KAuBr2 (potassium gold bromide) (P21/c)
functional: r²SCAN+rVV10
density: 5.38 g/cm³
cohesive energy: 2.95 eV/atom

GdLu3S6 (gadolinium lutetium sulfide) (P21/m)
functional: r²SCAN+rVV10
shear modulus: 41 GPa
Young's modulus: 105 GPa

Cs2LiScBr6 (cesium lithium scandium bromide) (Fm-3m), compare: structure
functional: PBEsol against the same structure
energy in PBEsol above the lower structure in its try's report: 8 meV per atom

CsFeCrTe3 (cesium iron chromium telluride) (Cmcm)
functional: r²SCAN+rVV10
remark: the magnetic order is undecided
net magnetic moment: 0.00 μB/atom